Simulation summary

In the lab, Sb2S3 (orthorhombic, Pnma) shows a band gap of 1.7 eV (300 K). According to DD-r²SCANH, antimony sulfide (P-1) has a calculated largest gap near E_F of 2.928 eV and a calculated HOMO-LUMO gap of 2.928 eV.
At the hybrid DFT (HSE06) level, the neutral O self-interstitial (O_i) in strontium aluminum niobate (I4/m) (40-atom cell, from the pure elements) (remark: doubtful: it includes the strain energy of another functional's geometry) shows a ΔE_f of 2.11 eV.
At the DFT-PBEsol level, a neutral Ca vacancy in Ca2La3Sn3 (P63/mcm) (32-atom cell, from the pure elements) shows a ΔE_f of 1.87 eV.
At the hybrid DFT (HSE06) level, silver aluminium selenide (P-4m2) shows a C44 of 23.44 GPa, a Poisson's ratio (Voigt–Reuss–Hill average) of 0.347, a v_L (polycrystal) of 4.114 km s⁻¹, a polycrystalline shear wave velocity of 1.990 km s⁻¹ and a Debye temperature from elastic constants of 228.6 K.
At the HSE12s level, Ba4Sn2SiGe9 (Cm) (remark: doubtful: it includes the strain energy of another functional's geometry) shows a mixing energy relative to Ba4Sn3Ge9 and Ba4Si3Ge9 in the Cm structure of 3.451 meV atom⁻¹.
According to hybrid DFT (HSE06), a (001)-cut slab of TaPt2 (about 8 Å thick ({11-20} on the underlying hexagonal axes), with Al for the outermost Ta) has a calculated band gap of 0.00 eV.
According to DFT-PBEsol, a Cu atom occupying a Fe lattice site (CuFe) (site 3 of 3) in MnFe3B4 (Pmm2) (1 in 12) has a density of states within about 0.4 eV of the Fermi energy of 0.715 states/eV per atom, a spin polarization P close to the Fermi level of -35.28 %, a M_tot per cell of 18.03 μB and a maximum site-projected spin moment of 1.429 μB.
At the DFT-PBEsol level, the (110) Fe5Pt4Pd surface (P4/mmm) (5.7 Å film) shows a density of states within about 0.2 eV of the Fermi energy of 0.995 states/eV per atom, a spin polarization P close to the Fermi level of -55.23 % and a maximum site-projected spin moment of 3.197 μB.
At the DFT-PBEsol level, a W atom occupying a Si lattice site (WSi) (site 1 of 3) in HP2-silicon disulfide (1 in 12) shows a M_tot per cell of 2 μB and a maximum site-projected spin moment of 0.983 μB.
At the DFT (r2SCAN) level, the (010) Cd3Zn2SeTe4 surface (Imm2) (6.6 Å film) shows a valence band maximum below the vacuum level of 5.34 eV.
At the DFT (r2SCAN) level, β-NaFeO2-type cadmium germanium nitride shows a cell volume per atom of 13.2 Å³/atom.
At the WC level, the (10-10) Pt5Al surface (P-62m) (4.1 Å film) shows a density of states within about 0.2 eV of the Fermi energy of 1.592 states/eV per atom.